Calculated properties

With WC, we obtain for orthorhombic ZrMoP2(010) surface [Imm2, no. 44] (6.8 Å thin film) a surface energy of 2.2 J/m². Calculations on orthorhombic NaSn2(100) surface [Fmmm, no. 69] (11.6 Å thin film) with LDA (remark: doubtful) yield an electronic density of states near the Fermi level (within about 0.2 eV) of 0.391 states/eV per atom. Calculations on rhombohedral Y2O3(0001) surface [R-3c, no. 167] (10.1 Å thin film) with HSE06@PBE yield an IP of 4.8 eV. Calculations on the (110) surface of PbSn4Te5 [I4/mmm] (12.9 Å film) with HSE06 yield an IP of 4.4 eV.